Computed values

* model native CuO_x surface (Cu2O(100), 5.6 bridge-bonded OH per nm²) relative to an amorphous HfO2 surface (6.7 OH per nm²), initial uptake of tetrakis(dimethylamido)hafnium after the inhibitor butylphosphonic acid (100 Pa; a layer with a one-molecule gap in each cell wherever it stays), precursor at 10 Pa: transition-state theory on r2SCAN+rVV10 (no better than guessing on published processes) (remark: this method missed its lab check on sticking probabilities; first steps on ideal surfaces, not a film's selectivity; one patch of a glass that a learned potential made; the limits are for a further step that takes 1 s or no time; this approach missed its lab check on selectivity; uptake on HfO2 may be too high; uptake on oxidised Cu is rough) lower limit of log10 of the uptake rate on oxidised Cu over that on HfO2 (350 °C) -24.1, upper limit of log10 of the uptake rate on oxidised Cu over that on HfO2 (350 °C) -21.7